DFT results

Within DFT-HSE06, N on O's site with added H near the interface of amorphous Al2O3 on amorphous InGaZnO4 (6.5 Å into the amorphous InGaZnO4 from interface 1) (remark: one site in one model; a metastable level; the passivant doesn't stay bonded at the defect; this method missed its lab check) is found to have a Fermi level above the amorphous InGaZnO4 VBM at which charge states +1 and 0 have equal formation energy of 1.04 eV.